Calculated properties

| formula | symmetry | system | method | remark | calculated band gap E_g [eV] | observed |
|---|---|---|---|---|---|---|
| triclinic SnGe2Te3 | P1 | P1 ordering, 56% unlike pairs | DFT (PBE) | - | 0.28 | - |
| ScAlTe2H2 | Pmm2 | at 4 GPa | r2SCAN meta-GGA | - | 0.00 | - |
| PbTiTe3 | - | sheet | DFT (PBE) | - | 0.00 | - |
| orthorhombic SiCO4 | Cmmm | at a pressure of 10 GPa | r2SCAN+rVV10 | - | 2.35 | - |
| rhombohedral Bi2Te2Se | R-3m | biaxial ε_∥ = -1%, (0001) plane | PBE+D3(BJ) | doubtful: the gap is so narrow that the bands may be crossed or inverted | 0.13 | unstrained Bi2Te2Se (R-3m): band gap 0.29 eV (maximum of Bi2Te3-Bi2Se3 alloy series, near this composition) |
| elemental silicon clathrate VIII | - | +3.6% [001] uniaxial strain | GLLB-SC | - | 1.95 | unstrained Si (adamantine, Fd-3m): band gap 1.12 eV (300 K) |
| hexagonal BaTiSi3O9 | P-6c2 | biaxial ε_∥ = +0.5%, (10-10) plane | r2SCAN meta-GGA | - | 3.68 | - |
| orthorhombic LaLuAl2O6 | Imm2 | - | PBE0@PBE | - | 7.09 | - |